DFT results

We ran LAK with a full core hole on r²SCAN geometries on an O atom (neighbours Ga at 1.91 Å (which has 4 O), Ga at 1.94 Å (4 O), In at 2.20 Å (5 O), Zn at 2.24 Å (4 O); 3.59 Å from the defect) at an O vacancy (charge 0; the missing O was bonded to 1 In, 1 Ga and 2 Zn; nearest metals Ga at 1.7 Å, Zn at 1.8 Å, Zn at 2.3 Å, In at 2.4 Å and Zn at 3.2 Å) in amorphous InGaZnO4 (a-InGaZnO4) (1 eV broadening, energy scale calibrated to ZnO's measured peak) (remark: such values missed their lab check; a learned potential made the glass) and found that its oxygen K-edge XAS onset (0.25 Mb cross-section threshold) is 532.79 eV, its normalized first moment of the O K-edge XAS spectrum over 528–548 eV is 538.40 eV, its energy position of peak 1 of 3 in the O K-edge X-ray absorption near-edge structure is 534.5 eV, its energy of the 2nd of 3 peaks in the O K-edge XANES is 538.4 eV and its O K-edge absorption peak energy (3rd of 3 peaks) is 544.6 eV.

When an O atom (neighbours Ga at 1.87 Å (which has 4 O), Ga at 1.94 Å (5 O), In at 2.23 Å (7 O), In at 2.29 Å (6 O)) in amorphous In-Ga oxide (In:Ga = 1:1) (defect-free, quenched sample 4, 1 eV broadening, energy scale calibrated to ZnO's measured peak) is calculated with r²SCAN with half a core hole (remark: such values missed their lab check; a learned potential made the glass), the oxygen K-edge XAS onset (0.25 Mb cross-section threshold) is 532.87 eV, the normalized first moment of the O K-edge XAS spectrum over 528–548 eV is 538.88 eV, the energy position of peak 1 of 3 in the O K-edge X-ray absorption near-edge structure is 535.1 eV, the energy of the 2nd of 3 peaks in the O K-edge XANES is 538.1 eV and the O K-edge absorption peak energy (3rd of 3 peaks) is 542.5 eV.

When an O atom (neighbours In at 2.11 Å (which has 5 O), In at 2.14 Å (6 O), In at 2.18 Å (5 O); 2.56 Å from the defect) at an O vacancy (charge +2; the missing O was bonded to 1 In, 2 Ga and 1 Zn; nearest metals In at 2.2 Å, Ga at 2.2 Å, Ga at 2.4 Å, Zn at 3.1 Å and Ga at 3.2 Å) in In-Ga-Zn oxide (amorphous, 4:2:3 metal atomic ratio) (1 eV broadening, energy scale calibrated to ZnO's measured peak) is calculated with r²SCAN with a full core hole (remark: such values missed their lab check; a learned potential made the glass; the structure isn't a minimum in HSE06), the oxygen K-edge XAS onset (0.25 Mb cross-section threshold) is 531.32 eV, the normalized first moment of the O K-edge XAS spectrum over 528–548 eV is 537.95 eV, the energy position of peak 1 of 2 in the O K-edge X-ray absorption near-edge structure is 532.9 eV and the energy of the 2nd of 2 peaks in the O K-edge XANES is 538.1 eV.

We ran LAK with a full core hole on r²SCAN geometries on an O atom (neighbours In at 2.09 Å (which has 6 O), In at 2.15 Å (5 O), In at 2.17 Å (5 O), In at 2.22 Å (6 O)) in amorphous In2O3 (a-In2O3) (defect-free, quenched sample 4, 1 eV broadening, energy scale calibrated to ZnO's measured peak) (remark: such values missed their lab check; a learned potential made the glass) and found that its oxygen K-edge XAS onset (0.25 Mb cross-section threshold) is 531.55 eV, its normalized first moment of the O K-edge XAS spectrum over 528–548 eV is 538.49 eV, its energy position of peak 1 of 3 in the O K-edge X-ray absorption near-edge structure is 533.1 eV, its energy of the 2nd of 3 peaks in the O K-edge XANES is 535.2 eV and its O K-edge absorption peak energy (3rd of 3 peaks) is 537.9 eV.